Calculated properties

formula  symmetry  functional  mean distance from Ta to its 15 nearest neighbours [Å]
ordered Ta0.5Nb1.5Mn  Fmm2  r2SCAN meta-GGA  3.035